First-principles data

ScAgS2 (C2/m, #12) | DFT (r2SCAN) | bulk modulus 62 GPa
PtSe2F (P-1, #2) | r2SCAN+rVV10 | electrons per atom (filled shells, Pt 5d) 8.5 | band centre from the valence band top (filled shells, Pt 5d) -3.47 eV | electrons per atom (filled shells, Se 4p) 3.9 | band centre from the valence band top (filled shells, Se 4p) -3.39 eV | electrons per atom (filled shells, F 2p) 5.4 | band centre from the valence band top (filled shells, F 2p) -5.07 eV
Ag8Se6S (Pm-3, #200) | hybrid DFT (HSE06) | calculated band gap 0.80 eV
CuPd6Ni5 (Immm, #71) | DFT (r2SCAN) | plasma frequency 5.53 eV | rms Fermi velocity 3.70 ×10⁵ m/s | resistivity times mean free path 8.87 ×10⁻¹⁶ Ω m² | lowest plasma frequency 5.47 eV | highest plasma frequency 5.60 eV | resistivity times mean free path along best axis 8.40 ×10⁻¹⁶ Ω m²
C14H10ClNO2 (Cc, #9) | r2SCAN+rVV10 | mean Bader charge (C) 0.19 e | mean Bader charge (H) 0.12 e | mean Bader charge (O) -1.17 e | mean Bader charge (N) -1.29 e | mean Bader charge (Cl) -0.26 e
Ac2RuO5 (I4/m) | DFT (r2SCAN) | mean Bader charge (Ac) 2.31 e | mean Bader charge (Ru) 1.59 e | mean Bader charge (O) -1.24 e
PuU2Li3S6 (C2/m, #12) | DFT (r2SCAN) | site moments (U) 2.42 μB | site moments (Pu) 4.90 μB
Ni4Mg3Sc (P4/mmm, #123) | DFT (r2SCAN) | electrons per atom (filled shells, Sc 3d) 2.0 | band centre from the Fermi level (filled shells, Sc 3d) -2.25 eV | electrons per atom (filled shells, Ni 3d) 9.0 | band centre from the Fermi level (filled shells, Ni 3d) -1.86 eV